Task: estimate the HISS result for H-decorated O vacancy near the interface of amorphous Al2O3 on amorphous SiO2 (5.2 Å into the a-Al2O3 from interface 1) (remark: one site in one model; the passivant doesn't stay bonded at the defect; includes a wider rearrangement of the stack; its depth differs with its charge; the same calculation in HSE06 missed its lab check).
Answer: (+3/+1) charge transition level above the VBM of amorphous Al2O3 4.28 eV